Within PBEsol, Mn on the Co site at the CSL interface between Si-terminated CoSi$_{2}$(111) and Si-terminated 3C-SiC(111) (1 solute per 1.10 nm², 9:13 surface unit cell match, twist angle 13.9°, SiC strain 1.5% and 1.5%) (remark: the same calculation in r2SCAN missed its lab check; an idealized interface, with no sites tried inside the SiC; includes a transfer of charge that parted faces wouldn't have) is found to have a Rice-Wang change in work of separation per solute atom, solute on the SiC fracture surface (negative if embrittling) of 0.97 eV.

Within r²SCAN+rVV10//rev-vdW-DF2, SiH$_{3}$CH$_{3}$ adsorbed on the PF$_{3}$-precovered (4.3 nm⁻²), Co/Si-terminated CoSi(100) surface (cell cross-section 1.17 nm^2) (remark: the same calculation in rev-vdW-DF2 missed its lab check on clean surfaces; the slab's lower magnetic state isn't used) is found to have an E$_{ads}$ (negative if bound) of -1.31 eV.

An O atom (bonded to 2 In and 2 Zn; 2.58 Å from the defect) at an O vacancy holding one H (charge -1; as H on metal; the missing O was bonded to 4 In; nearest metals In at 2.0 Å, In at 2.2 Å, In at 2.3 Å, In at 2.6 Å and Zn at 3.5 Å) in amorphous In-Zn mixed oxide with a molar In-to-Zn ratio of 2:1 was studied in LAK on r²SCAN geometries (remark: such values missed their lab check; a learned potential made the glass; it may ionize in a larger cell; metals trap two of the electrons, and in HSE06 such forms are almost never as stable as charge +1), where its C_Q(¹⁷O) equals 2.97 MHz.

One H2O molecule in MgAl$_{2}$O$_{4}$ in non-crystalline form (at rest in the deepest energy well of a single cell, centered 2.03 Å from the closest atom of the undisturbed matrix, with a closest contact of 1.47 Å between H and O) was studied in r²SCAN+rVV10 (remark: a learned potential made the glass; bonds of the glass change; for the intact gas, which may also react with the glass), where its net AIM charge on the molecule equals -0.11 e, its maximum intramolecular bond length d$_{max}$ equals 1.012 Å, its maximum host-atom displacement equals 0.59 Å and its host strain energy equals 0.74 eV.

Within r2SCAN, vacancy-trapped nitrogen in gold in Fm$\bar{3}$m, no. 225 (nitrogen with 3 Au in its first coordination shell) is found to have an energy quantum of the softest of the three localised nitrogen vibrations with the host held fixed of 43 meV, a ħω_2 of N in the frozen host (ω$_{1}$ ≤ ω$_{2}$ ≤ ω$_{3}$) of 50 meV and a vibrational quantum hν of N in a rigid host (stiffest of three modes) of 50 meV.

Within PBEsol (partly with r²SCAN force constants) + T-matrix, an interstitial fluorine atom in zinc-blende gallium monophosphide in F$\bar{4}$3m, no. 216 (net charge -1 e) (remark: not checked against measurements; the defect's scattering is probably a little low; a charged defect's resonance can depend on the cell's size) is found to have a lowest resonance frequency of phonon scattering from scattering phase shifts, sharp and broad resonances alike of 2.3 THz.

Within LAK on r²SCAN geometries, an O atom (bonded to 2 Ga and 1 Zn; 3.06 Å from the defect) at an O vacancy with one H 3.5 Å away (charge -1; as H on metal; the missing O was bonded to 2 Ga and 1 Zn; the metals nearest to the vacant site are Ga at 1.3 Å, Ga at 1.8 Å, Zn at 2.1 Å, Ga at 3.2 Å and Ga at 3.5 Å) in amorphous Ga-Zn oxide (Ga:Zn = 2:1) (remark: such values missed their lab check; a learned potential made the glass; metals trap two of the electrons) is found to have a C_Q(¹⁷O) of 5.23 MHz.

the gas-phase protolysis WH2F4 + H2 → WH3F3 + HF was studied in PW6B95-D3(BJ)//ωB97X-D3(BJ) (remark: the same calculation in ωB97M-V missed its lab check on transition metals' reaction enthalpies), where its reaction enthalpy ΔH$_{r}$ (298 K) equals 78.4 kJ mol⁻¹.

Within transition-state theory on PBEsol, F/Rh(110) (single adatom) (remark: the same calculation in r2SCAN+rVV10 missed its lab check on barriers) is found to have a site-to-site jump frequency per path along the second-easiest direction at 25 °C of 9.2e+08 s⁻¹, a site-to-site jump frequency per path along the second-easiest direction at 100 °C of 4.8e+09 s⁻¹, a site-to-site jump frequency per path along the second-easiest direction at 250 °C of 3.2e+10 s⁻¹ and a site-to-site jump frequency per path along the second-easiest direction at 400 °C of 9.1e+10 s⁻¹.

Within DD-PBE0 on HSE06 geometries, a pair made of an interstitial hydrogen atom and a hafnium dopant on an aluminum site in corundum (aluminum(III) oxide) (charge -1, spin 1/2, about C1 symmetry, nucleus: Hf with 1 H at 1.76 Å and 6 O at 2.07 to 2.21 Å, part of the defect and with the most spin) is found to have a Voronoi spin population of the atom of 0.593 electrons.

Within LAK on r²SCAN geometries, an In atom (bonded to 5 O; 3.85 Å from the defect) at interstitial H (charge -1; as H on metal; nearest metals In at 1.8 Å, In at 2.2 Å, In at 2.5 Å, Ga at 3.0 Å and Ga at 3.2 Å) in amorphous In-Ga mixed oxide with a molar In-to-Ga ratio of 1:1 (remark: such values missed their lab check, which had only other elements; a learned potential made the glass; usually not the lowest form at this charge; the sign means little, as η is near 1) is found to have a QCC C_Q for In-115 of 93 MHz.

A sulfur dopant on an oxygen site in hafnium zirconate in Pc, no. 7 (polar orthorhombic phase, Hf and Zr in alternate (001) planes, charge +3, spin 1/2, on the O site with 2 Hf and 1 Zr at a mean 2.11 Å, about C1 symmetry, nucleus: Hf with 6 O at 1.97 to 2.31 Å and 1 S at 2.51 Å, 2.51 Å from the atom with the most spin) was studied in HSE06 (remark: this charge is never the stable one; the isotropic part lacks core polarization), where its smallest-magnitude principal value of the ¹⁷⁷Hf hyperfine tensor equals 75.6 MHz, its intermediate-magnitude principal value of the ¹⁷⁷Hf hyperfine tensor equals 77.6 MHz and its largest-magnitude principal value of the ¹⁷⁷Hf hyperfine tensor equals 118 MHz.